Benchmark for layered LiVO2 (R-3m)

Lattice constant c. Calculations give 14.51 Å with SCAN, 14.56 Å with r2SCAN meta-GGA, 14.48 Å with r2SCANh, 14.65 Å with DFT-LDA, 14.8 Å with vdW-DF-cx, 14.89 Å with GGA-PBE, 14.51 Å with PBE0, 15.03 Å with revPBE, 14.77 Å with GGA-PBEsol, 14.52 Å with HSE06 hybrid DFT, 14.94 Å with AM05, 14.58 Å with LAK, 14.49 Å with MS2 and 15.06 Å with RPBE. Experiment gives 14.87 Å (O3) and 14.7 Å (α-NaFeO2 type).

Curie-Weiss temperature. Calculations give -177 K with r2SCAN linear response. Measurements give -1800 K (fit above 500 K transition, paramagnetic phase).

Lattice constant a. Calculations give 2.874 Å with r2SCAN+D3, 2.903 Å with MS2, 2.915 Å with HSE06 hybrid DFT, 2.911 Å with BLYP, 2.917 Å with PBE0, 2.885 Å with rVV10, 2.831 Å with vdW-DF3-opt2, 2.803 Å with GGA-PBEsol, 2.945 Å with B3LYP, 2.891 Å with r2SCAN meta-GGA, 2.904 Å with RPBE, 2.73 Å with DFT-LDA, 2.858 Å with optB88-vdW and 2.865 Å with GGA-PBE. Measurements give 2.83 Å (298 K).

Density. Calculations give 4.17 g/cm³ with r2SCAN+U, 4.29 g/cm³ with r2SCAN+rVV10, 4.23 g/cm³ with GGA-PBE, 4.22 g/cm³ with r2SCAN+U+rVV10, 4.22 g/cm³ with r2SCANh and 4.25 g/cm³ with r2SCAN meta-GGA. Measurements give 4.4 g/cm³.